First-principles data

When a Ga atom (bonded to 4 O; 2.47 Å from the defect) at interstitial H (charge +1; as a hydroxyl; nearest metals Ga at 2.5 Å, Ga at 2.6 Å, Zn at 2.6 Å, In at 2.7 Å and Ga at 2.9 Å) in reduced-density amorphous InGaZnO$_4$ (ρ = 5.24 g cm⁻³) is calculated with DFT-r2SCAN (remark: such values missed their lab check; a learned potential made the glass), the C_Q (e²qQ/h) of ⁷¹Ga is 12.5 MHz and the EFG asymmetry parameter η is 0.48.